MgCd$_{4}$S$_{3}$Te$_{2}$ [R3m] was studied in r²SCAN, where its E$_{form}$ equals -0.76 eV per atom.